Computed values

Σ3 (111)[1-10] symmetric tilt grain boundary of CsCl-structured RuAl with substitutional Cl on Al sites, GB solute coverage = 1.62 atoms nm⁻²; PBEsol + Landauer transport (remark: the same calculation in r2SCAN missed its lab check on pure metals' clean boundaries; may not be converged); solute-induced increase in specific grain boundary resistance 0.020 fΩ m²; specific resistance 1.51 fΩ m²; 1 − T̄ (T̄ = mean electron transmission probability) 67.6 %; Landauer–Büttiker conductance per unit area 0.4474 ×10¹⁵ S/m²
Ti at the interface of a Σ13 (510)[001] symmetric tilt bicrystal of fcc Cu, taking the place of copper atoms, 3.07 solute atoms per square nanometre; LAK + Landauer transport (remark: the same calculation in r2SCAN missed its lab check on pure metals' clean boundaries; may not be converged); solute-induced increase in specific grain boundary resistance 0.22 fΩ m²; specific resistance 0.335 fΩ m²; 1 − T̄ (T̄ = mean electron transmission probability) 27.4 %; Landauer–Büttiker conductance per unit area 0.8176 ×10¹⁵ S/m²
hcp Ru (11-22)[1-100] symmetrical tilt grain boundary containing Ta, taking the place of ruthenium atoms, 4.23 solute atoms per square nanometre; LAK + Landauer transport (remark: the same calculation in r2SCAN missed its lab check on pure metals' clean boundaries; may not be converged); solute-induced increase in specific grain boundary resistance 0.183 fΩ m²; specific resistance 0.577 fΩ m²; 1 − T̄ (T̄ = mean electron transmission probability) 49.3 %; Landauer–Büttiker conductance per unit area 0.8544 ×10¹⁵ S/m²
S solute at the bcc Mo Σ13 (431)[-111] STGB, interstitial, 0.99 solute atoms/nm²; LAK + Landauer transport (remark: the same calculation in r2SCAN missed its lab check on pure metals' clean boundaries; may not be converged); solute-induced increase in specific grain boundary resistance 0.048 fΩ m²; specific resistance 0.911 fΩ m²; 1 − T̄ (T̄ = mean electron transmission probability) 50.9 %; Landauer–Büttiker conductance per unit area 0.5592 ×10¹⁵ S/m²
B at the Σ9 (221)[1-10] symmetric tilt grain boundary in fcc Rh, interstitial, 1.15 solute atoms/nm²; LAK + Landauer transport (remark: the same calculation in r2SCAN missed its lab check on pure metals' clean boundaries; may not be converged); solute-induced increase in specific grain boundary resistance 0.015 fΩ m²; specific resistance 0.411 fΩ m²; 1 − T̄ (T̄ = mean electron transmission probability) 48.3 %; Landauer–Büttiker conductance per unit area 1.175 ×10¹⁵ S/m²
Al substituting for Ni at the Σ5 (210)[001] symmetric tilt grain boundary in CsCl-type NiAl, 5.45 solute atoms per nm²; LAK + Landauer transport (remark: the same calculation in r2SCAN missed its lab check on pure metals' clean boundaries; the solute changed the boundary's structure; may not be converged); solute-induced increase in specific grain boundary resistance 0.269 fΩ m²; specific resistance 1.12 fΩ m²; 1 − T̄ (T̄ = mean electron transmission probability) 53.2 %; Landauer–Büttiker conductance per unit area 0.4747 ×10¹⁵ S/m²